Simulation summary

According to r²SCAN, rock-salt gadolinium bismuthide(001) (12.6 Å film) (remark: doubtful: it includes the strain energy of another functional's geometry) has a surface energy per unit area of 0.52 J/m^2.
At the r²SCAN level, ordered W<sub>0.625</sub>Mo<sub>0.375</sub>(110) in P4/mmm (8.9 Å film) shows a surface energy per unit area of 3.37 J/m^2.
At the GGA-PBEsol level, FeAs<sub>4</sub>(001) in C2/m (18.6 Å film) shows a surface energy per unit area of 1.27 J/m^2.
According to HSE, MgScCuZn(110) in F-43m (4.5 Å film) (remark: doubtful: it includes the strain energy of another functional's geometry) has a surface energy per unit area of 1.20 J/m^2.